Computed values

Q: What does PBEsol on r²SCAN+rVV10 geometries give for a short-circuited metal-insulator-metal stack (metal: Pt(111), insulator: wurtzite Al0.67Sc0.33N(0001)) (8 cation planes thick, ordered alloy with zigzag chains of the rarer cation, fcc Pt strained to fit the film, single domain, with 1/3 F added for each outermost cation at its top interface, polarized toward the top interface) (remark: not checked against measurements)?
A: The top-contact Schottky barrier for electrons minus that of the stoichiometric contact is -1.17 eV.

Q: What does RPBE on r²SCAN+rVV10 geometries give for an orthorhombic (Pca2_1) ZrO2(111) ferroelectric capacitor with Ru(0001) electrodes at zero bias (6 cation planes thick, hcp Ru strained to fit the film, abrupt single-domain model, polarization counted from cubic fluorite, with 1/2 O added for each outermost cation at its top interface, polarized away from the top interface) (remark: not checked against measurements)?
A: The top-contact Schottky barrier for electrons minus that of the stoichiometric contact is 0.42 eV.